Relaxed structures from a DFT study of Ga on Sn's site beside a vacancy of S in free-standing monolayer 1T-SnS2

They can include metastable forms and reference structures, such as a clean host or a free molecule. Learned potentials proposed many of the starting structures, and made any amorphous part.

A slab (GaS71Sn35, charge +2, net moment 1 μB), relaxed in r2SCAN+rVV10:
107
Lattice="21.931 0 0 -10.9655 18.9928 0 0 0 19" pbc="T T F"
S 3.839 4.369 7.734
S 1.819 1.039 7.79
S 0.029 4.353 7.797
S 1.865 7.481 7.921
S 5.434 1.045 7.964
S 9.14 1.055 8.045
S 7.372 4.236 7.971
S 18.213 4.223 7.964
S -1.855 7.426 7.969
S 16.43 7.389 8.036
S 5.544 7.461 7.976
S -3.673 10.571 8.044
S -0.003 10.596 8.023
S 3.686 10.61 8.05
S 12.817 1.043 8.118
S 10.994 4.215 8.066
S 14.629 4.188 8.081
S 9.171 7.401 8.053
S 12.802 7.376 8.077
S 14.609 10.543 8.081
S 7.334 10.58 8.096
S 10.969 10.55 8.114
S -5.508 13.717 8.076
S -1.838 13.737 8.067
S 12.769 13.687 8.128
S 1.839 13.751 8.103
S -7.37 16.847 8.078
S -3.681 16.879 8.05
S 0.008 16.889 8.099
S 16.537 0.971 8.231
S 9.125 13.714 8.176
S 5.508 13.759 8.157
S 3.689 16.89 8.197
S 10.92 16.869 8.288
S 7.352 16.964 8.31
S 0.022 1.373 8.985
Sn 2.009 3.365 8.997
Sn -1.861 3.365 9.349
Sn 5.52 3.186 9.357
Sn 0.034 6.431 9.355
Sn 3.703 6.418 9.365
Sn 7.293 0.002 9.48
Sn 9.143 3.171 9.5
Sn 16.432 3.157 9.544
Sn 7.332 6.341 9.468
Sn 10.973 6.324 9.539
Sn 14.622 6.323 9.534
Sn -3.668 6.389 9.466
Sn -5.484 9.504 9.526
Sn -1.829 9.535 9.48
Sn 1.839 9.547 9.467
Sn 5.499 9.515 9.52
Sn -3.662 12.672 9.53
Sn -0.011 12.682 9.532
Sn -5.489 15.822 9.534
Sn -1.844 15.835 9.54
Sn -7.337 18.979 9.47
Sn 10.936 -0.001 9.556
Sn 12.783 3.165 9.564
Sn 9.147 9.479 9.565
Sn 12.8 9.474 9.566
Sn 7.305 12.624 9.621
Sn 10.971 12.613 9.623
Sn 14.63 12.63 9.565
Sn 3.644 12.666 9.573
Sn 12.82 15.737 9.615
Sn 1.799 15.825 9.605
Sn 3.594 18.986 9.646
Sn 9.116 15.717 9.714
Sn 5.442 15.777 9.692
Sn 7.135 18.867 9.942
Ga 10.945 18.368 10.027
S 3.455 2.212 10.714
S 1.826 5.219 10.725
S 5.44 5.261 10.85
S 7.234 2.126 10.915
S -1.761 5.308 10.882
S 0.017 8.436 10.908
S 3.641 8.421 10.927
S 10.937 2.112 11.01
S 18.409 2.114 10.981
S 9.116 5.265 10.972
S 12.81 5.267 11.016
S 16.512 5.262 10.973
S -3.627 8.436 10.964
S 7.296 8.41 10.987
S 10.973 8.413 11.025
S 14.651 8.415 11.009
S -5.465 11.592 11.013
S -1.831 11.605 10.986
S 1.809 11.594 10.998
S 5.46 11.579 11.044
S -7.28 14.744 11.046
S -3.672 14.786 11.005
S -0.036 14.77 11.031
S -5.528 17.988 10.957
S -1.88 17.954 10.995
S 14.641 2.119 11.058
S 9.137 11.568 11.075
S 12.818 11.572 11.054
S 3.608 14.739 11.099
S 7.279 14.724 11.149
S 10.989 14.721 11.13
S -9.062 17.916 11.092
S 1.771 17.939 11.076
S 5.354 17.871 11.266
S 9.11 17.909 11.256

A slab (GaS71Sn35, net moment 1 μB), relaxed in r2SCAN+rVV10:
107
Lattice="21.931 0 0 -10.9655 18.9928 0 0 0 19" pbc="T T F"
S 3.781 4.295 7.877
S 10.946 16.786 7.941
S 5.461 1.055 8.017
S 7.35 4.219 8.035
S 0.001 4.26 8.009
S 5.505 7.407 8.035
S 9.126 13.688 8.049
S 12.799 13.683 8.039
S -7.33 16.88 8.006
S 12.807 1.048 8.105
S 1.674 1.06 8.06
S 9.136 1.051 8.07
S 16.476 1.051 8.14
S 10.994 4.209 8.089
S 14.662 4.2 8.141
S -1.847 7.387 8.101
S 1.823 7.398 8.054
S 9.162 7.377 8.063
S 12.819 7.363 8.1
S 16.472 7.353 8.13
S -3.658 10.547 8.094
S 7.315 10.543 8.062
S 10.977 10.527 8.064
S 14.633 10.527 8.084
S -0.014 10.554 8.079
S 3.654 10.552 8.069
S -5.49 13.713 8.063
S -1.838 13.717 8.077
S 1.818 13.717 8.076
S 5.476 13.709 8.071
S -3.667 16.881 8.054
S -0.007 16.881 8.08
S 3.649 16.884 8.088
S 7.296 16.881 8.073
S 20.201 0.981 8.17
S 18.332 4.173 8.192
Sn 1.97 3.269 9.165
Ga 10.904 18.688 9.257
Sn 3.572 0.006 9.455
Sn 5.513 3.158 9.463
Sn 9.151 3.156 9.533
Sn -0.008 6.333 9.535
Sn 7.327 6.33 9.507
Sn 3.674 6.366 9.477
Sn 1.825 9.506 9.533
Sn 5.492 9.502 9.527
Sn 9.146 9.489 9.53
Sn 12.802 9.484 9.548
Sn 10.966 12.649 9.511
Sn -3.667 12.667 9.544
Sn -0.007 12.666 9.543
Sn 3.653 12.664 9.536
Sn 7.312 12.653 9.529
Sn 14.612 12.66 9.528
Sn -5.51 15.839 9.507
Sn -1.841 15.828 9.538
Sn 1.824 15.825 9.547
Sn 5.486 15.821 9.542
Sn 9.129 15.81 9.504
Sn 12.766 15.826 9.469
Sn -3.683 18.987 9.511
Sn -0.003 18.985 9.549
Sn 16.465 3.133 9.639
Sn 12.806 3.15 9.576
Sn -3.64 6.323 9.62
Sn 10.98 6.32 9.551
Sn 14.637 6.313 9.593
Sn -5.48 9.492 9.568
Sn -1.83 9.499 9.562
Sn 3.673 18.979 9.576
Sn 7.36 18.971 9.598
Sn 20.115 3.133 9.654
S 3.555 2.166 10.85
S -9.292 18.019 10.828
S 1.844 5.167 10.885
S 5.467 5.261 10.933
S 9.252 17.925 10.926
S -5.55 17.966 10.95
S 7.276 2.109 10.974
S 10.946 2.099 11.02
S 9.127 5.266 10.996
S 12.788 5.265 11.04
S 0.026 8.44 11.007
S 3.659 8.419 10.987
S 7.311 8.425 10.987
S 10.964 8.432 11.008
S 14.62 8.44 11.035
S -3.653 8.462 11.047
S -5.497 11.626 11.013
S -1.831 11.616 11.015
S 1.83 11.607 11.004
S 5.483 11.595 10.999
S 9.143 11.594 10.991
S 12.789 11.604 10.995
S -7.345 14.804 10.965
S -3.683 14.79 10.993
S -0.012 14.773 11.008
S 3.652 14.76 11.007
S 7.321 14.754 10.995
S 10.967 14.76 10.959
S -1.86 17.941 10.996
S 1.817 17.925 11.022
S 5.494 17.903 11.033
S 18.234 2.044 11.123
S 14.602 2.087 11.064
S 16.459 5.267 11.079
S -1.787 5.362 11.089

A slab (GaS71Sn35, net moment 1 μB), relaxed in r2SCAN+rVV10:
107
Lattice="21.931 0 0 -10.9655 18.9928 0 0 0 19" pbc="T T F"
S 3.76 4.267 7.949
S 0.001 4.172 8.019
S 18.176 4.262 7.961
S 10.965 16.816 7.996
S 5.472 1.05 8.093
S 9.129 1.049 8.114
S 12.804 1.048 8.117
S 16.462 1.05 8.101
S 7.336 4.209 8.083
S 10.967 4.216 8.106
S 14.6 4.208 8.088
S -1.845 7.387 8.068
S 1.844 7.386 8.066
S 5.495 7.403 8.075
S 9.15 7.387 8.095
S 12.783 7.387 8.096
S 16.438 7.401 8.079
S -3.656 10.546 8.106
S -0.001 10.549 8.102
S 3.657 10.546 8.105
S 10.966 10.541 8.096
S 7.312 10.553 8.101
S 14.619 10.552 8.101
S -5.488 13.719 8.107
S -1.823 13.717 8.115
S 1.822 13.717 8.116
S 5.488 13.719 8.109
S 9.127 13.704 8.088
S 12.804 13.704 8.087
S -7.315 16.879 8.08
S -3.659 16.88 8.11
S 0.001 16.872 8.119
S 3.658 16.881 8.113
S 7.315 16.88 8.084
S 1.681 1.036 8.154
S 20.253 1.032 8.161
Sn 1.994 3.233 9.288
Sn 19.942 3.231 9.306
Ga 10.963 18.692 9.342
Sn 5.526 3.151 9.536
Sn 16.407 3.15 9.543
Sn 0 6.325 9.517
Sn 3.679 6.358 9.518
Sn 18.254 6.357 9.524
Sn 9.145 15.825 9.538
Sn 12.785 15.826 9.535
Sn 9.148 3.158 9.573
Sn 12.784 3.158 9.576
Sn 7.323 6.332 9.551
Sn 10.966 6.329 9.569
Sn 14.61 6.332 9.555
Sn -1.827 9.497 9.562
Sn 1.826 9.497 9.56
Sn 5.492 9.505 9.565
Sn 9.14 9.497 9.567
Sn 12.791 9.497 9.567
Sn 16.439 9.505 9.567
Sn -3.659 12.665 9.578
Sn 0 12.663 9.581
Sn 3.658 12.665 9.578
Sn 7.315 12.664 9.569
Sn 10.965 12.66 9.556
Sn 14.615 12.665 9.569
Sn -5.494 15.833 9.569
Sn -1.83 15.825 9.585
Sn 1.83 15.825 9.586
Sn 5.494 15.833 9.572
Sn -7.365 18.984 9.56
Sn -3.669 18.983 9.573
Sn 0 18.985 9.583
Sn 3.669 18.983 9.577
Sn 7.365 18.983 9.568
S -1.831 5.184 10.94
S 1.832 5.176 10.931
S -9.271 17.989 10.928
S 9.269 17.983 10.934
S 7.3 2.107 11.037
S 10.964 2.113 11.05
S 14.63 2.107 11.042
S 3.592 2.167 10.96
S 18.334 2.165 10.972
S 5.459 5.263 10.988
S 9.138 5.272 11.033
S 12.792 5.273 11.036
S 16.473 5.263 10.994
S -3.647 8.419 11.023
S 0 8.412 11.016
S 3.648 8.417 11.02
S 7.308 8.438 11.029
S 10.966 8.437 11.033
S 14.622 8.439 11.031
S -5.492 11.604 11.041
S -1.823 11.592 11.041
S 1.822 11.592 11.041
S 5.491 11.602 11.041
S 9.136 11.603 11.033
S 12.794 11.603 11.033
S -7.328 14.788 11.026
S -3.667 14.78 11.044
S 3.665 14.778 11.045
S 7.328 14.785 11.028
S 10.965 14.778 11.009
S -5.51 17.949 11.031
S -1.843 17.937 11.047
S 1.841 17.936 11.049
S 5.508 17.948 11.037
S 0 14.768 11.051

A slab (GaS71Sn35, charge +1), relaxed in r2SCAN+rVV10:
107
Lattice="21.931 0 0 -10.9655 18.9928 0 0 0 19" pbc="T T F"
S 3.769 4.274 7.94
S 18.162 4.272 7.948
S 10.965 16.826 8.025
S 5.456 1.046 8.107
S 9.133 1.048 8.121
S 12.801 1.048 8.125
S 16.476 1.046 8.116
S -0.002 4.178 8.055
S 7.338 4.217 8.087
S 10.967 4.217 8.111
S 14.595 4.217 8.093
S -1.835 7.38 8.077
S 1.833 7.381 8.074
S 5.504 7.406 8.078
S 9.147 7.389 8.102
S 12.786 7.388 8.104
S 16.428 7.405 8.083
S -3.658 10.549 8.116
S 0 10.545 8.113
S 10.966 10.547 8.109
S 3.657 10.55 8.115
S 7.314 10.555 8.111
S 14.617 10.554 8.112
S -5.485 13.716 8.12
S -1.828 13.713 8.124
S 1.829 13.713 8.126
S 5.485 13.718 8.123
S 9.133 13.705 8.106
S 12.797 13.705 8.104
S -7.319 16.887 8.1
S -3.661 16.879 8.12
S 0.001 16.876 8.127
S 3.663 16.879 8.125
S 7.319 16.888 8.106
S 1.685 1.04 8.198
S 20.246 1.04 8.205
Sn 2.02 3.241 9.282
Sn 19.912 3.241 9.29
Ga 10.965 18.683 9.392
Sn 5.537 3.152 9.538
Sn 16.395 3.153 9.547
Sn 0 6.339 9.521
Sn 3.688 6.364 9.516
Sn 18.244 6.364 9.522
Sn 9.151 3.159 9.578
Sn 12.78 3.159 9.581
Sn 7.328 6.336 9.554
Sn 10.966 6.33 9.577
Sn 14.604 6.336 9.559
Sn -1.829 9.504 9.572
Sn 1.829 9.504 9.57
Sn 5.495 9.508 9.573
Sn 9.142 9.499 9.578
Sn 12.79 9.499 9.578
Sn 16.436 9.508 9.576
Sn -3.658 12.666 9.588
Sn 0 12.665 9.591
Sn 3.658 12.666 9.589
Sn 7.316 12.663 9.584
Sn 10.966 12.657 9.572
Sn 14.615 12.663 9.582
Sn -5.491 15.828 9.582
Sn -1.829 15.824 9.593
Sn 1.829 15.823 9.595
Sn 5.491 15.827 9.588
Sn 9.145 15.819 9.56
Sn 12.786 15.819 9.557
Sn -7.354 18.975 9.583
Sn -3.664 18.98 9.581
Sn 0 18.982 9.589
Sn 3.664 18.98 9.588
Sn 7.354 18.975 9.592
S -1.808 5.169 10.925
S 1.81 5.168 10.919
S 7.3 2.109 11.042
S 14.63 2.109 11.049
S 3.595 2.162 10.962
S 18.337 2.162 10.971
S 5.463 5.264 10.987
S 9.131 5.271 11.038
S 12.799 5.272 11.041
S 16.468 5.265 10.994
S -3.644 8.413 11.03
S 0.001 8.401 11.022
S 3.644 8.411 11.026
S 7.305 8.429 11.036
S 10.965 8.435 11.044
S 14.626 8.43 11.038
S 9.14 11.603 11.047
S 12.791 11.604 11.047
S -7.324 14.786 11.042
S 7.325 14.785 11.046
S 10.966 14.772 11.029
S -5.511 17.949 11.046
S -9.251 17.988 10.956
S 9.252 17.986 10.96
S 10.965 2.105 11.054
S -5.483 11.602 11.051
S -1.827 11.594 11.051
S 1.826 11.593 11.051
S 5.483 11.601 11.052
S -3.663 14.774 11.054
S -0.001 14.768 11.06
S 3.662 14.773 11.057
S -1.837 17.937 11.054
S 1.834 17.937 11.058
S 5.51 17.948 11.053

A slab (GaS71Sn35, charge +2, net moment 1 μB), relaxed in HSE06:
107
Lattice="21.9573 0 0 -10.9787 19.0156 0 0 0 19" pbc="T T F"
S 1.932 1.106 7.765
S 3.816 4.335 7.832
S 10.93 16.809 7.878
S 5.545 1.068 7.994
S 7.387 4.248 8.038
S 12.817 13.697 8.036
S -7.317 16.883 7.989
S 9.176 1.057 8.109
S -0.061 4.108 8.119
S 11.005 4.226 8.128
S 18.228 4.207 8.097
S -1.834 7.343 8.149
S 1.819 7.395 8.074
S 5.526 7.443 8.057
S 9.177 7.408 8.094
S 12.821 7.388 8.127
S 16.469 7.379 8.143
S -3.653 10.536 8.147
S -0.008 10.549 8.143
S 14.648 10.546 8.114
S 3.66 10.577 8.13
S 7.325 10.578 8.107
S 10.983 10.552 8.091
S -5.482 13.714 8.098
S -1.828 13.72 8.141
S 9.12 13.718 8.063
S -3.654 16.894 8.091
S 12.829 1.054 8.174
S 14.639 4.207 8.169
S 1.828 13.734 8.162
S 5.489 13.756 8.163
S 0.003 16.897 8.152
S 3.659 16.91 8.194
S 7.279 16.974 8.185
S 16.527 1.035 8.258
S 20.341 0.945 8.592
Ga -10.605 18.828 8.835
Sn 2.061 3.272 9.105
Sn 5.566 3.182 9.421
Sn 12.8 15.829 9.419
Sn -7.29 19.01 9.368
Sn 19.943 3.242 9.514
Sn 3.705 6.397 9.466
Sn 7.348 6.356 9.516
Sn 10.986 12.666 9.508
Sn 14.637 12.675 9.539
Sn -5.488 15.838 9.517
Sn 9.139 15.818 9.463
Sn -3.649 19.01 9.522
Sn 9.167 3.173 9.553
Sn 12.786 3.17 9.618
Sn 0.027 6.347 9.56
Sn 10.984 6.346 9.575
Sn 14.624 6.343 9.598
Sn 18.271 6.364 9.599
Sn -1.826 9.508 9.604
Sn 1.834 9.519 9.572
Sn 5.505 9.528 9.56
Sn 9.158 9.513 9.556
Sn 12.812 9.51 9.566
Sn 16.461 9.514 9.592
Sn -3.66 12.673 9.584
Sn -0.006 12.674 9.606
Sn 3.65 12.676 9.609
Sn 7.32 12.666 9.567
Sn -1.837 15.838 9.584
Sn 1.81 15.837 9.626
Sn 5.46 15.834 9.644
Sn -0.013 19.007 9.599
Sn 16.397 3.154 9.655
Sn 3.619 19.002 9.657
Sn 7.252 18.944 9.807
S -9.371 18.131 10.661
S 3.538 2.137 10.762
S 1.872 5.157 10.833
S 5.469 5.253 10.902
S 10.989 14.828 10.904
S -7.365 14.853 10.942
S -5.567 17.995 10.923
S 7.271 2.119 10.96
S 10.948 2.112 11.047
S -1.769 5.194 11.027
S 9.132 5.284 11.001
S 0.018 8.411 11.031
S 3.664 8.424 10.992
S 7.32 8.445 10.998
S 10.979 8.464 11.018
S 14.641 8.454 11.039
S -5.503 11.636 11.026
S 5.502 11.623 11.037
S 9.164 11.646 10.997
S 12.804 11.645 10.992
S -3.692 14.804 11.015
S 7.352 14.836 11.04
S -1.875 17.963 11.024
S 14.61 2.108 11.107
S 18.33 2.13 11.113
S 12.804 5.29 11.052
S 16.491 5.275 11.057
S -3.645 8.433 11.056
S -1.836 11.611 11.051
S 1.824 11.599 11.05
S -0.025 14.782 11.06
S 3.644 14.771 11.081
S 1.786 17.951 11.084
S 8.965 17.707 11.235
S 5.403 17.926 11.166

A slab (GaS71Sn35, net moment 1 μB), relaxed in HSE06:
107
Lattice="21.9573 0 0 -10.9787 19.0156 0 0 0 19" pbc="T T F"
S 3.802 4.32 7.866
S 5.473 1.062 8.017
S 7.366 4.234 8.045
S 0.003 4.273 8.024
S 10.951 16.791 7.961
S -7.342 16.9 8.019
S 1.685 1.07 8.056
S 9.153 1.056 8.087
S 12.825 1.052 8.139
S 11.012 4.221 8.115
S -1.853 7.403 8.125
S 1.827 7.419 8.069
S 5.517 7.429 8.053
S 9.177 7.395 8.091
S 12.837 7.377 8.134
S 10.99 10.545 8.1
S 14.649 10.544 8.115
S -3.665 10.565 8.122
S -0.014 10.575 8.107
S 3.66 10.575 8.1
S 7.326 10.564 8.097
S -5.497 13.732 8.088
S -1.84 13.738 8.107
S 1.821 13.74 8.114
S 5.481 13.731 8.114
S 9.133 13.705 8.089
S 12.811 13.699 8.068
S -3.67 16.903 8.071
S -0.005 16.905 8.112
S 3.653 16.906 8.132
S 7.299 16.899 8.118
S 20.219 0.981 8.207
S 16.495 1.054 8.182
S 14.679 4.209 8.178
S 18.341 4.187 8.225
S 16.49 7.368 8.165
Sn 1.99 3.289 9.127
Ga 10.913 18.703 9.258
Sn 3.575 0.015 9.433
Sn 5.525 3.169 9.447
Sn 7.291 0 9.503
Sn 9.163 3.165 9.532
Sn -0.006 6.344 9.531
Sn 7.337 6.344 9.509
Sn 3.681 6.384 9.47
Sn 1.828 9.524 9.541
Sn 5.499 9.519 9.54
Sn 9.158 9.505 9.549
Sn 10.978 12.667 9.533
Sn 14.63 12.68 9.54
Sn 9.136 15.827 9.53
Sn 12.78 15.847 9.475
Sn -5.519 15.864 9.508
Sn -1.845 15.853 9.55
Sn 12.82 3.158 9.592
Sn -3.644 6.34 9.639
Sn 10.994 6.332 9.565
Sn 14.655 6.326 9.615
Sn -5.487 9.51 9.583
Sn -1.831 9.515 9.572
Sn 12.818 9.5 9.568
Sn -3.672 12.688 9.556
Sn -0.008 12.686 9.561
Sn 3.656 12.683 9.561
Sn 7.319 12.671 9.556
Sn 1.824 15.848 9.572
Sn 5.49 15.842 9.574
Sn -0.004 19.012 9.56
Sn 3.676 19.005 9.601
Sn 7.367 18.994 9.625
Sn 16.479 3.139 9.665
Sn 20.122 3.147 9.672
S 3.561 2.182 10.808
S -9.299 18.047 10.806
S 7.281 2.118 10.95
S 1.855 5.175 10.854
S 5.473 5.269 10.908
S 9.257 17.937 10.936
S -5.562 18.001 10.923
S 10.953 2.108 11.014
S 9.135 5.275 10.985
S 12.801 5.275 11.042
S 3.664 8.431 10.976
S 7.319 8.435 10.983
S 10.978 8.445 11.011
S -3.657 8.483 11.046
S 0.029 8.452 10.995
S 14.64 8.456 11.039
S -5.503 11.647 11.01
S -1.835 11.634 11.013
S 1.829 11.621 11.006
S 5.488 11.608 11.006
S 9.155 11.609 10.999
S 12.807 11.623 10.998
S -7.352 14.831 10.956
S -3.692 14.817 10.985
S -0.018 14.796 11.01
S 3.652 14.78 11.02
S 7.327 14.77 11.008
S 10.985 14.781 10.962
S 5.496 17.927 11.045
S -1.87 17.971 10.985
S 1.813 17.953 11.027
S 18.245 2.046 11.134
S 14.612 2.094 11.071
S 16.48 5.28 11.085
S -1.782 5.387 11.085

A slab (GaS71Sn35, net moment 1 μB), relaxed in HSE06:
107
Lattice="21.9573 0 0 -10.9787 19.0156 0 0 0 19" pbc="T T F"
S 0.003 4.167 8.027
S 3.781 4.281 7.955
S 18.182 4.277 7.968
S 10.977 16.825 8.013
S 5.483 1.054 8.111
S 9.143 1.053 8.139
S 12.818 1.052 8.143
S 16.477 1.055 8.121
S 7.351 4.218 8.107
S 10.98 4.224 8.134
S 14.612 4.217 8.114
S -1.854 7.399 8.084
S 1.853 7.397 8.082
S 5.506 7.416 8.099
S 9.162 7.399 8.125
S 12.797 7.398 8.127
S 16.453 7.414 8.103
S -3.662 10.562 8.13
S -0.001 10.564 8.124
S 3.662 10.562 8.13
S 7.323 10.567 8.13
S 10.979 10.556 8.128
S 14.634 10.566 8.13
S -5.494 13.737 8.133
S -1.825 13.735 8.14
S 1.825 13.736 8.141
S 5.494 13.737 8.136
S 9.138 13.72 8.116
S 12.819 13.719 8.114
S -7.323 16.899 8.101
S -3.662 16.901 8.134
S 0.001 16.895 8.145
S 3.663 16.902 8.138
S 7.324 16.901 8.108
S 1.685 1.043 8.168
S 20.278 1.037 8.178
Sn 2.011 3.248 9.269
Sn 19.953 3.246 9.289
Ga 10.976 18.71 9.345
Sn 5.538 3.157 9.539
Sn 16.422 3.156 9.549
Sn -0.001 6.327 9.514
Sn 3.684 6.37 9.521
Sn 18.274 6.37 9.529
Sn 9.155 15.845 9.547
Sn 12.801 15.846 9.543
Sn 9.16 3.165 9.584
Sn 12.799 3.165 9.587
Sn 7.332 6.342 9.563
Sn 10.979 6.339 9.586
Sn 14.627 6.342 9.568
Sn -1.829 9.508 9.566
Sn 1.828 9.508 9.565
Sn 5.499 9.518 9.576
Sn 9.151 9.511 9.583
Sn 12.806 9.511 9.584
Sn 16.458 9.519 9.578
Sn -7.324 12.682 9.58
Sn -3.663 12.681 9.587
Sn -0.001 12.679 9.59
Sn 3.662 12.681 9.588
Sn 7.324 12.681 9.582
Sn 10.979 12.677 9.57
Sn -1.833 15.846 9.595
Sn 1.832 15.846 9.597
Sn -5.501 15.855 9.576
Sn 5.501 15.855 9.581
Sn -7.375 19.013 9.557
Sn -3.673 19.008 9.578
Sn 0 19.01 9.593
Sn 3.674 19.008 9.585
Sn 7.376 19.012 9.571
S 3.595 2.178 10.939
S -1.842 5.185 10.921
S 1.843 5.175 10.91
S -9.278 18.01 10.918
S 9.277 18.001 10.927
S 7.309 2.112 11.029
S 10.977 2.117 11.045
S 14.647 2.112 11.035
S 18.356 2.177 10.954
S 5.463 5.27 10.977
S 9.148 5.28 11.031
S 12.808 5.281 11.034
S 16.494 5.271 10.985
S -3.652 8.432 11.015
S -0.001 8.421 11.001
S 3.652 8.428 11.011
S 7.316 8.45 11.027
S 10.979 8.45 11.035
S 14.64 8.451 11.03
S -5.498 11.621 11.036
S -1.826 11.606 11.032
S 1.825 11.605 11.032
S 5.496 11.618 11.036
S 9.148 11.62 11.032
S 12.81 11.62 11.031
S -7.336 14.809 11.019
S -3.672 14.799 11.036
S -0.001 14.787 11.045
S 3.67 14.798 11.039
S 7.335 14.805 11.023
S 10.979 14.799 11.004
S -5.52 17.976 11.018
S -1.846 17.962 11.04
S 1.843 17.961 11.043
S 5.517 17.974 11.026

A slab (GaS71Sn35, charge -1), relaxed in r2SCAN+rVV10:
107
Lattice="21.931 0 0 -10.9655 18.9928 0 0 0 19" pbc="T T F"
S 3.783 4.308 7.821
S 1.667 1.076 7.943
S 5.459 1.064 7.939
S 0.016 4.334 7.921
S 10.935 16.753 7.852
S -7.34 16.881 7.919
S 12.809 1.047 8.046
S 9.132 1.055 8.004
S 7.351 4.223 7.977
S 11.008 4.205 8.033
S 1.822 7.422 8.007
S 5.504 7.41 7.986
S 9.165 7.371 8.008
S 7.313 10.536 8.008
S 10.979 10.515 8.001
S 14.642 10.514 8.02
S -3.657 10.553 8.032
S -0.023 10.569 8.017
S 3.656 10.56 8.013
S -5.495 13.718 7.989
S -1.846 13.728 8.01
S 1.812 13.723 8.009
S 5.469 13.701 8.008
S 9.118 13.674 7.983
S 12.798 13.671 7.963
S -3.675 16.89 7.981
S -0.016 16.888 8.014
S 3.637 16.887 8.022
S 7.279 16.866 8.01
S 20.173 0.951 8.102
S 16.479 1.059 8.103
S 14.711 4.19 8.122
S 12.837 7.349 8.05
S 16.504 7.318 8.113
S -1.856 7.395 8.066
S 18.482 4.095 8.347
Sn 1.91 3.292 9.07
Ga 10.865 18.696 9.127
Sn 3.539 0.027 9.349
Sn 7.265 0.004 9.438
Sn 5.485 3.169 9.395
Sn 3.656 6.369 9.426
Sn 10.964 12.644 9.441
Sn 9.115 15.808 9.435
Sn 12.748 15.832 9.383
Sn -5.526 15.851 9.427
Sn 10.962 -0.002 9.485
Sn 12.829 3.147 9.521
Sn 9.148 3.158 9.468
Sn -0.021 6.321 9.493
Sn 7.322 6.328 9.453
Sn 10.991 6.314 9.492
Sn -5.467 9.48 9.51
Sn -1.829 9.493 9.511
Sn 1.821 9.512 9.473
Sn 5.486 9.499 9.477
Sn 9.148 9.483 9.473
Sn 12.811 9.473 9.484
Sn 7.307 12.649 9.471
Sn -3.672 12.669 9.476
Sn -0.013 12.669 9.476
Sn 3.648 12.666 9.475
Sn 14.61 12.659 9.453
Sn -1.851 15.837 9.47
Sn 1.821 15.831 9.479
Sn 5.482 15.821 9.475
Sn 3.688 18.983 9.522
Sn 7.379 18.981 9.543
Sn -3.596 6.285 9.641
Sn 14.665 6.297 9.563
Sn 16.534 3.119 9.654
Sn -1.609 3.018 9.964
S -9.329 18.04 10.715
S 3.517 2.172 10.757
S 1.859 5.182 10.837
S 7.259 2.114 10.902
S 5.469 5.265 10.878
S 9.131 5.265 10.935
S 3.667 8.43 10.937
S 7.317 8.425 10.933
S 10.969 8.429 10.947
S 0.043 8.471 10.949
S -5.508 11.641 10.942
S 1.828 11.623 10.941
S 5.482 11.595 10.943
S 9.147 11.587 10.928
S 12.79 11.601 10.923
S 7.317 14.737 10.932
S 10.965 14.749 10.883
S -7.36 14.815 10.882
S -3.699 14.801 10.918
S -0.021 14.782 10.938
S 3.645 14.758 10.941
S -1.874 17.949 10.925
S 9.247 17.884 10.867
S -5.578 17.977 10.862
S 10.937 2.101 10.955
S 14.586 2.078 11.02
S 12.786 5.262 10.99
S 14.619 8.446 10.982
S -3.665 8.501 11.005
S -1.837 11.632 10.95
S 1.81 17.925 10.957
S 5.487 17.876 10.967
S 16.454 5.271 11.087
S 18.155 1.944 11.179
S -1.758 5.52 11.154
